Computed values

4H-SiC(11-20) surface with all other sites capped by H, band of the Si-H stretch of SiH bonded to three C (mixed with the Si-H stretch of SiH3 bonded to C; the lower in wavenumber of 2 such; 2 modes per cell) at the reacting site after the step SiH4(g) → SiH3* + H* (at two bonded surface atoms (bare Si and bare C)), 1.1 nm² cell / r²SCAN+rVV10 (remark: not checked against measurements; the product may have lower forms) / infrared intensity (per cell, field normal to the surface) 6.3 km/mol
the gas-phase reaction SiH2I2 + NH3 → SiH2I(NH2) + HI / transition-state theory on PBE0-D3(BJ) (remark: not checked against measurements; the saddle lies below the separated products; the barrier from the reactants' complex may be much higher) / log10 of the rate per molecule in s⁻¹ under 100 Pa of the co-reactant (200 °C) 1.7 / log10 of the rate per molecule in s⁻¹ under 100 Pa of the co-reactant (300 °C) 1.8 / log10 of the rate per molecule in s⁻¹ under 100 Pa of the co-reactant (400 °C) 2.0
an isolated pair of neutral Se and Mo atoms, lowest electronic state found, positive if the Mo end is positive / scalar-relativistic r²SCAN / dipole moment (0.7 Å apart) -3.01 D / dipole moment (0.8 Å apart) -3.27 D / dipole moment (0.9 Å apart) -3.20 D / dipole moment (1 Å apart) -2.41 D / dipole moment (1.1 Å apart) -0.97 D / dipole moment (1.2 Å apart) -0.95 D
SiHF2 adsorbed on Si-terminated NbSi2(10-12) / r²SCAN+rVV10//rev-vdW-DF2 (remark: the same calculation in rev-vdW-DF2 missed its lab check) / formation energy (against HF(g), SiH4(g) and H2(g)) -3.32 eV
non-crystalline In–Ga–Zn oxide with [In]:[Ga]:[Zn] = 1:1:2, O atom (neighbours Ga at 1.88 Å (which has 4 O), In at 2.09 Å (6 O), In at 2.16 Å (5 O); 2.43 Å from the defect) at interstitial H (charge -1; as H on metal; nearest metals Ga at 1.6 Å, Ga at 2.4 Å, In at 2.4 Å, Zn at 2.5 Å and Zn at 3.2 Å) / LAK ΔSCF on r²SCAN geometries (remark: not checked against measurements; a learned potential made the glass; usually not the lowest form at this charge; without the cell's charged background, about 0.2 eV higher per unit of positive charge) / core-level O 1s binding-energy shift (relative to its element's mean in the defect-free film) -0.62 eV
bare Si(100), with buckled dimers (p(2×2)), one impact of a neutral 50 eV Ar atom, incident along the normal, aimed at a point 0.1 Å from the middle of the widest gap between the top atoms, on a line that passes 2.00 Å from Si 1.4 Å below the top and 0.10 Å from Si 2.7 Å below the top, slab at 0 K, at the moment of the greatest force on the projectile / PBEsol on r²SCAN geometries (remark: not checked against measurements; one trajectory, not a mean) / potential energy (relative to the slab at rest and the projectile far away) 23.04 eV
amorphous In-Ga-Zn oxide (In:Ga:Zn = 4:2:3), In atom (neighbours O at 2.07, 2.08, 2.11 and 2.21 Å; nearest metal In at 2.99 Å; 2.19 Å from the defect) at an O vacancy holding one H (charge 0; as H on metal; the missing O was bonded to 2 In and 1 Zn; nearest metals In at 1.8 Å, Zn at 2.0 Å, In at 2.2 Å, In at 3.5 Å and Ga at 3.5 Å) / r2SCAN (remark: not checked against measurements; a learned potential made the glass; it may ionize in a larger cell; this method's Ga and In couplings were 30 to 70% too small in two measured radicals; the isotropic part lacks core polarization; this form is never the stable one in HSE06) / isotropic ¹¹⁵In hyperfine coupling 1288 MHz / principal ¹¹⁵In hyperfine value (smallest in size) 1249 MHz / principal ¹¹⁵In hyperfine value (middle in size) 1251 MHz / principal ¹¹⁵In hyperfine value (largest in size) 1364 MHz
monoclinic HfO2 [P21/c], N on O's site, on the O site with 3 Hf neighbours at a mean 2.08 Å, net spin 1 μB at charge 0 and 0 μB at charge -1, in a metastable form at charge -1 / HSE06 (remark: one charge is never the lowest (negative U); such values missed their lab check) / relaxation energy (charge 0, from the geometry of charge -1) 1.16 eV / Huang Rhys factor (charge 0, from the geometry of charge -1) 33 / effective phonon energy (charge 0, along the 0/-1 configuration coordinate) 30 meV / relaxation energy (charge -1, from the geometry of charge 0) 1.18 eV / Huang Rhys factor (charge -1, from the geometry of charge 0) 32 / effective phonon energy (charge -1, along the 0/-1 configuration coordinate) 32 meV
gaseous PEt3, name: triethylphosphine / binary-encounter-Bethe (BEB) theory on Hartree-Fock orbitals with an ωB97M-V threshold (remark: not checked against measurements) / total electron-impact ionization cross section at 10 eV 0.490 Å² / total electron-impact ionization cross section at 12 eV 1.11 Å² / total electron-impact ionization cross section at 15 eV 2.85 Å² / total electron-impact ionization cross section at 20 eV 7.29 Å² / total electron-impact ionization cross section at 30 eV 13.9 Å² / total electron-impact ionization cross section at 50 eV 19.2 Å²
the gas-phase reaction Ru(EtCp)2 + C6H5OH → Ru(OC6H5)(EtCp) + EtCpH, second reactant: a molecular model of a phenolic hydroxyl; surface modeled: an oxidised carbon mask, or a resist; EtCpH: 1-ethylcyclopentadiene / transition-state theory with Eckart tunneling on ωB97M-V//ωB97X-D3(BJ) (remark: not checked against measurements) / log10 of the reaction probability per collision (100 °C, high-pressure limit) -32.1 / log10 of the reaction probability per collision (200 °C, high-pressure limit) -26.6 / log10 of the reaction probability per collision (300 °C, high-pressure limit) -23.1 / log10 of the reaction probability per collision (400 °C, high-pressure limit) -20.6
gas-phase reaction Pt(MeCp)(CH3)3 → Pt(CH3)3 + MeCp / a collision-limit estimate on PBE0-D3(BJ) with Lindemann falloff (remark: not checked against measurements) / log10 of an upper bound on the rate constant in s⁻¹ (300 °C, in 100 Pa of N2) -5.2
gas-phase dissociation AlMe(NHMe) → Al(NHMe) + CH3 / PBE0-D3(BJ)//ωB97X-D3(BJ) (remark: not checked against measurements) / bond dissociation energy at 0 K 1.78 eV
B2 Mg0.5Hg0.5, r2SCAN structure / r2SCAN / product ρλ of resistivity and mean free path (constant mean free path) 8.08 ×10⁻¹⁶ Ω m²
a 3-atom Au cluster on bare TiN(100), lowest flat-lying form / r²SCAN+rVV10 / shortest Au-Au distance within the cluster 2.63 Å / shortest distance to a surface Ti atom 2.61 Å / net Bader charge on the cluster -1.12 e / net Hirshfeld spin moment on the cluster 0.5 μB / adhesion energy against the free cluster frozen in this shape (positive if bound) 5.08 eV
loss of H⁺ and H2O from the neutral complex [Cu(C2HO4)(H2O)2] to form [Cu(C2O4)(H2O)]⁻ in water, ligand, in any protonation state: oxalate / DLPNO-CCSD(T)/CBS//B3LYP-D4 plus ωB97M-V/SMD solvation with no outer waters and a literature proton hydration energy (remark: the same calculation in ωB97M-V/SMD missed its lab check; the method's mean absolute error on like measurements is 4.4 log units) / pKa at 25 °C 1.9
gaseous Ir((CH3)3CNH)F5 / PW6B95-D3(BJ)//ωB97X-D3(BJ) (remark: spin-contaminated; strong spin-orbit coupling is left out) / energy of the quartet relative to the doublet 12.6 kJ/mol
non-resonant production of the Sr⁺/I⁻ ion pair by electron impact on gaseous SrI / B2GP-PLYP-D3(BJ)//ωB97X-D3(BJ) (remark: not checked against measurements; the neutral has a lower form) / thermochemical threshold energy at 0 K 5.80 eV
clean Si0.25Ge0.75(001)-2×1, band of the antisymmetric Si-H stretch of SiH3 bonded to Si (one mode per cell) at the reacting site after the step SiH4(g) → SiH3* + H* (at the two atoms of one dimer (bare Si and bare Si)), 2.5 nm² cell / rev-vdW-DF2 (remark: not checked against measurements; the product may have lower forms) / infrared intensity (per cell, field normal to the surface) 0.6 km/mol
orthorhombic RhSi [Pnma, no. 62], (102)-oriented surface, outer planes as cut: Si/Rh/Rh/Si at depths of 0.0/0.6/1.1/1.7 Å, axes: 5.6 × 3.1 × 6.4 Å / RPBE//rev-vdW-DF2 (remark: not checked against measurements) / surface energy 2.15 J/m2
dissociation of adsorbed AlClI into adsorbed AlCl and I on the Al/Rh-terminated RhAl(110) surface / rev-vdW-DF2 (remark: this method puts whole depositions too far uphill; a pose with a barely broken bond is lower) / reaction energy (each species adsorbed separately) -0.64 eV
ZnTe [F-43m] / PBEsol (partly with r²SCAN force constants) + Boltzmann transport (3- and 4-phonon and isotope scattering) (remark: well above measurements, though those samples conduct poorly) / lattice thermal conductivity at 200 K 36.4 W/(m K) / lattice thermal conductivity at 300 K 21.6 W/(m K) / lattice thermal conductivity at 400 K 14.7 W/(m K) / lattice thermal conductivity at 600 K 8.42 W/(m K) [lab value: thermal conductivity = 0.18 W/(cm K) (cubic, 300 K)]
a-InGaZnO4 (low density, 4.75 g/cc), O atom (neighbours Ga at 1.87 Å (which has 4 O), In at 2.09 Å (5 O), In at 2.21 Å (5 O), In at 2.54 Å (4 O); 2.4 Å from the defect) at an O vacancy (charge 0; the missing O was bonded to 2 In and 1 Ga; nearest metals Ga at 1.9 Å, In at 1.9 Å, In at 2.4 Å, Zn at 3.3 Å and Zn at 3.4 Å), 1 eV broadening, energy scale calibrated to ZnO's measured peak / LAK with a full core hole on r²SCAN geometries (remark: such values missed their lab check; a learned potential made the glass; the structure isn't a minimum in HSE06) / onset of the O K-edge absorption (where the cross-section reaches 0.25 Mb) 531.70 eV / centroid of the O K-edge absorption (over 528 to 548 eV) 538.36 eV / peak energy of the O K-edge absorption (1st of 2 peaks) 535.3 eV / peak energy of the O K-edge absorption (2nd of 2 peaks) 538.0 eV
OH-terminated α-cristobalite SiO2(101), 4.9 single SiOH/nm², reaction O-SiH2(NHtBu)* → O-SiH2(NH2)* + Me2C=CH2 (alkene elimination; following O-H* + SiH2(NHtBu)2 → O-SiH2(NHtBu)* + tBuNH2; the grafted Si is bonded to one O of the surface), 1.63 nm² cell / transition-state theory on r²SCAN+rVV10 (remark: not checked against measurements) / log10 of the rate constant of crossing the barrier in s⁻¹ (100 °C) -10.4 / log10 of the rate constant of crossing the barrier in s⁻¹ (200 °C) -5.4 / log10 of the rate constant of crossing the barrier in s⁻¹ (300 °C) -2.2 / log10 of the rate constant of crossing the barrier in s⁻¹ (400 °C) 0.1
amorphous Al2O3 with 7.2 OH per nm², inhibitor layer of butyltrihydroxysilane (bound by Si(nBu)(OH)3 + OH* → SiC4H11O3* + H2O), 1.11 nm² cell / rev-vdW-DF2//r²SCAN+rVV10 (remark: r2SCAN+rVV10 missed its lab check on layers' densities and losses; one patch of a glass that a learned potential made; sensitive to the site; the slab has a lower form) / saturation coverage (until sites run out or further molecules gain over 1.2 eV less than the first) 3.6 molecules per nm²
gas-phase formation of Mo(SiH3)Br3 and HBr from MoBr4 and SiH4 by silylation / ωB97X-D3(BJ) / reaction entropy at 298 K and 1 bar 18.6 J/(mol K) / zero-point contribution to the reaction enthalpy -2.6 kJ/mol
gas-phase dissociative ionization e⁻ + RhCp(CO)(CNMe) → RhCp(CNMe)⁺ + CO + 2 e⁻, CNMe: methyl isocyanide / r²SCAN-D4//ωB97X-D3(BJ) (remark: not checked against measurements) / thermochemical threshold energy at 0 K 8.59 eV
Heusler YAu2In [Fm-3m, no. 225], r2SCAN structure / PBEsol / mean Fermi velocity 9.18 ×10⁵ m/s
process e⁻ + Co(CO)2(NO)(N2) → Co(CO)2(N2)⁻ + NO (DEA, gas phase) / PBE0-D3(BJ)//ωB97X-D3(BJ) (remark: not checked against measurements; the double hybrid and the other functionals disagree) / thermochemical threshold energy at 0 K 0.45 eV
cubic perovskite SrTiO3, Fe_Ti / r2SCAN / Bader charge of the Fe atom (defect charge +1) 1.98 e / Bader charge of the Fe atom (defect charge -1) 1.87 e / Bader charge of the Fe atom (defect charge -2) 1.63 e
surface reaction HCN(ads) → CH(ads) + N(ads) on ε-TaN(10-11) with N termination / r²SCAN+rVV10//rev-vdW-DF2 (remark: not checked against measurements) / reaction energy (each species adsorbed separately) -0.41 eV
amorphous indium gallium oxide with an atomic In:Ga ratio of 1:5, In atom (bonded to 5 O; 3.37 Å from the defect) at an O vacancy holding one H (charge -1; as H on metal; the missing O was bonded to 3 Ga; nearest metals Ga at 2.1 Å, Ga at 2.2 Å, Ga at 2.3 Å, Ga at 3.1 Å and Ga at 3.7 Å) / HSE06 on r²SCAN geometries (remark: such values missed their lab check, which had only other elements; a learned potential made the glass; metals trap two of the electrons, and in HSE06 such forms are almost never as stable as charge +1; includes a lasting rearrangement of the glass; the sign means little, as η is near 1) / quadrupole coupling C_Q of ¹¹⁵In 215 MHz
V2AlC MAX phase [P63/mmc], r2SCAN structure / PBEsol / mean Fermi velocity 3.81 ×10⁵ m/s